| crystal | symmetry | method | result |
|---|---|---|---|
| orthorhombic YPtSn₄ | Cmcm, No. 63 | r2SCAN | ρλ along the worst axis 66.3 ×10⁻¹⁶ Ω m² |
| tetragonal Ti₄Mn₃Au | P4/mmm, No. 123 | r2SCAN | ρλ along the worst axis 15.9 ×10⁻¹⁶ Ω m²; spin polarisation of the current 21 % |
| LaRhGeSi | P21/m | r2SCAN | ρλ along the worst axis 27.1 ×10⁻¹⁶ Ω m² |
| monoclinic Ag₃Ni₃TeO₈ | C2/m, No. 12 | r²SCAN+U | ρλ along the worst axis 52.5 ×10⁻¹⁶ Ω m²; spin polarisation of the current 42 % |
| rhombohedral TiMo₄ | R3̄m, No. 166 | r2SCAN | ρλ along the worst axis 14.2 ×10⁻¹⁶ Ω m² |
| tetragonal Sr₄Zn₃Sb₈ | I4̄2m, No. 121 | r²SCAN+rVV10 | ρλ along the worst axis 170 ×10⁻¹⁶ Ω m² |
| orthorhombic Ca₃Pt₃Cu | Cmcm, No. 63 | r2SCAN | ρλ along the worst axis 25.9 ×10⁻¹⁶ Ω m² |
| shandite-type Rh₃Pb₂S₂ | - | r2SCAN | ρλ along the worst axis 26.9 ×10⁻¹⁶ Ω m² |
| tetragonal Y₂SnTe | P4/mmm, No. 123 | r²SCAN+rVV10 | ρλ along the worst axis 45.0 ×10⁻¹⁶ Ω m² |
| SrPd8Ga4 | I4/mmm | r2SCAN | ρλ along the worst axis 17.4 ×10⁻¹⁶ Ω m² |
| tetragonal VRu₂Be | P4/mmm, No. 123 | r2SCAN | ρλ along the worst axis 14.0 ×10⁻¹⁶ Ω m² |
| La3AuN | P4/mbm | r²SCAN+rVV10 | ρλ along the worst axis 20.7 ×10⁻¹⁶ Ω m² |